Crystal, Space group, System, Functional, Result
Y10S19, P4_2/n, (001) slab, the study of adsorption in HSE06 (starting from r2SCAN+rVV10's structures), E_ads(O) from HSE06 1.09 eV; E_ads(S) from HSE06 0.34 eV; difference in adsorption energies (O minus S) at the HSE06 level 0.75 eV
MgCdGe2P4, I-4, (100) slab, the study of adsorption in HSE06 (starting from r2SCAN's structures), E_ads(O) from HSE06 -0.16 eV; E_ads(S) from HSE06 -1.14 eV; difference in adsorption energies (O minus S) at the HSE06 level 0.98 eV
Nb6RhAu, Pm-3, (100) slab, the study of adsorption in HSE06 (starting from r2SCAN's structures), E_ads(O) from HSE06 -2.117 eV
SrPd6Ga4, P-6m2, "(0001) slab, slab: large", the study of adsorption in HSE06 (starting from r2SCAN+rVV10's structures), E_ads(O) from HSE06 -0.48 eV; adsorption energy E_ads of CO calculated with the HSE06 hybrid functional -1.19 eV; HSE06-calculated ΔE_O* − ΔE_CO* 0.713 eV
CaIrGa, Pnma, (101) slab, the study of adsorption in HSE06 (starting from r2SCAN's structures), E_ads(O) from HSE06 -0.64 eV; E_ads(C) from HSE06 2.21 eV; difference in adsorption energies (C minus O) at the HSE06 level 2.853 eV
half-Heusler HfIrSb, F-43m, (110) surface, the study of adsorption in HSE06 (starting from r2SCAN's structures), E_ads(O) from HSE06 -0.99 eV; E_ads(C) from HSE06 3.48 eV; difference in adsorption energies (C minus O) at the HSE06 level 4.475 eV
Ti3Ni4Ga2, P-3m1, (11-20) slab, the study of adsorption in HSE06 (starting from r2SCAN's structures), E_ads(O) from HSE06 -2.77 eV; E_ads(N) from HSE06 -2.31 eV; difference in adsorption energies (N minus O) at the HSE06 level 0.456 eV